crystal	system	functional	net spin on all the K atoms [electrons]	net spin on all the O atoms [electrons]	net spin on all the Zn atoms [electrons]
zincite (ZnO)	K dopant on a Zn site, charge 0, spin 1/2, about Cs symmetry	DD-PBE0 on HSE06 geometries	0.02	0.97	0.01